Simulation summary

PW91 predicts that MoZrS₄ (P6̄m2) (uniaxial strain ε = +1.6% along [0001]) has a calculated band gap of 0.00 eV.
PBE+D3(BJ) predicts that CuGaO2 (R3m) (at 6 GPa) has a calculated band gap of 0.00 eV. As measured, CuGaO2 (delafossite) at ambient pressure has an optical gap of 3.6 eV (direct absorption edge).
LDA gives Ag₃Ta (Pm3̄m) a calculated band gap of 0.00 eV.
HSE06 predicts that SnGeBi₂Te₅ (R3m) (remark: doubtful: the gap is so narrow that the bands may be crossed or inverted) has a calculated band gap of 0.12 eV.
r²SCAN predicts that SrGe₂O₅ (P1̄) has a calculated band gap of 3.10 eV.
HSE06 gives SiGe (Cc) (remark: doubtful: the step to a band edge, which was taken from another method's bands, may not hold here) a calculated band gap of 0.85 eV. Experimentally, Si0.5Ge0.5 (alloy, amorphous) has an optical gap of 1.43 eV (film, hydrogenated a-Si,Ge:H, about 50 at.% Ge, magnetron sputtered, Tauc plot).
PBE gives RuNiSnSi (Pmn21) (+0.8% biaxial strain in the (100) plane) a calculated band gap of 0.00 eV.
LDA gives IrPt2NiAl4 (Pmm2) a calculated band gap of 0.00 eV.
mBJ predicts that Al₄In₄As₇Sb (Pm) ((001) biaxial strain, ε = -0.5%) has a calculated band gap of 1.08 eV.
LDA predicts that Ge₂Sb₂S₂Te₃ (Cm) has a calculated band gap of 0.27 eV.
PBE predicts that Sn₂LaKO₆ (P4/mmm) has a calculated band gap of 1.63 eV.
PBE gives In2Ga2PSb3 (R3m) a calculated band gap of 0.00 eV.
PBEsol predicts that CeCo2Ge2 (I4/mmm) has a calculated band gap of 0.00 eV.
HSE03 predicts that NbRuBa₂O₆ (P4/mmm) has a calculated band gap of 0.00 eV.
HSE06 gives ScGe₂SbTe₅ (P3m1) a calculated band gap of 0.64 eV.
BLYP+D3 predicts that ZnPbCs₂Br₆ (Pmm2) (under 1 GPa pressure) has a calculated band gap of 1.58 eV.